Simulation summary

According to GGA-PBEsol, the (010) surface plane of La₃RuTe (space group C2/m, monoclinic) (4.3 Å thick) has a near-Fermi-level density of states (DOS, window half-width ≈ 0.2 eV) of 0.862 states/eV per atom. At the revTPSS level, the (110) surface of K2Pd3Te4 (space group Fmmm) (11.4 Å film) (remark: doubtful) shows a work function φ of 4.21 eV. According to vdW-DF-C09, CaMgSn2O6 (space group R3) has a mean atomic volume of 12.5 A^3/atom. At the SCAN0 level, ZnTa₂N₄ (space group Fd-3m, cubic) shows a calculated band gap of 1.94 eV. According to DFT-LDA, Br_{Te} (site 3 of 3) in Hf₃ZrS₅Te₃ (space group P3m1, trigonal) (substituted fraction x = 1/12) has a near-Fermi-level density of states (DOS, window half-width ≈ 0.4 eV) of 0.293 states/eV per atom. At the r²SCAN level, Ca_{Y} (14-fold site) in Mg₃Y₄Ir (space group P4/mmm, tetragonal) (substituted fraction x = 1/16) shows a unit cell dimension a of 3.587 Å, a c-axis lattice parameter of 15.98 Å, an average distance from the dopant site to its 14 nearest neighbors of 3.539 Å and a change in average atomic volume of 0.928 %. According to DFT-LDA, the (010) surface plane of Sc₆ZnAl₅ (space group Cmmm, orthorhombic) (21.2 Å thick) has a near-Fermi-level density of states (DOS, window half-width ≈ 0.2 eV) of 0.545 states/eV per atom. At the HSE level, Co_{Zr}⁰ (14-fold site) in Zr₆CoSe₂ (space group P31m, trigonal) (27-atom host supercell) shows a spin polarization near the Fermi level of 4.22 %, a M_tot per cell of 4.574 μB and a largest single-site spin moment (m_max) of 1.937 μB. At the r²SCAN level, C_{O} in ilmenite-type zinc metatitanate (substituted fraction x = 1/24) shows a calculated widest DOS gap near the Fermi level EF of 1.066 eV and a calculated energy gap between occupied and unoccupied states of 1.066 eV. Experimentally, undoped ZnTiO3 (R-3) has a band gap of 3.1 eV. According to r2SCAN+rVV10, Pb substituting for Mo in TiNbMo2 (space group P4/mmm) (1 in 16) has a near-Fermi-level density of states (DOS, window half-width ≈ 0.4 eV) of 1.009 states/eV per atom. At the r²SCAN level, P_{Te} (site 2 of 3) in PtPd₃Te₈ (space group C2/m, monoclinic) (substituted fraction x = 1/24) shows a unit cell dimension a of 10.52 Å, a b-axis lattice constant of 8.098 Å, a c-axis lattice parameter of 8.760 Å, an average distance from the dopant site to its 3 nearest neighbors of 2.431 Å and a change in average atomic volume of -1.065 %. At the MACE-MPA-0 (machine-learned potential) level, the (110) surface plane of Ti₂CrCo (space group Fm-3m, cubic) (8.4 Å thick) shows a γ_surf of 2.06 J m⁻². According to GGA-PBEsol, the (110) surface plane of Co₂NiAg (space group P4mm, tetragonal) (5.5 Å thick) has a net magnetic moment μ of 1.04 μB per atom. According to HSE, the (100) surface plane of SrSeO₃ (strontium selenite) (space group P2₁/m, monoclinic) (16.9 Å thick) (remark: doubtful: it includes the strain energy of another functional's geometry) has a γ_surf of 0.58 J m⁻². According to BEEF-vdW, the (100) surface plane of CaMnRuSi₂ (space group I-4m2, tetragonal) (7.9 Å thick) has a work function φ of 4.20 eV. According to GGA-PBEsol, CsKNaP (space group P-3m1, trigonal) has a me* of 0.15 m₀.